Simulation summary

K₂CuIrH₆ in P3̄m1, trigonal, (0001) in-plane biaxial strain of +0.5% by r2SCAN -> wavenumber of the lowest-lying optical phonon at the Brillouin zone centre (negative if imaginary) -54.01 cm-1